Computed values

We ran DFT (r2SCAN) on In2CrO6 (I-42m, #121) and found that its lattice parameter along the a axis is 3.949 angstrom, its unit-cell parameter c is 14.24 angstrom, its ρ is 5.649 g/cm³, its average distance from each atom to its closest neighbor is 1.891 angstrom and its average distance between In and its 6 nearest neighbours is 2.190 angstrom.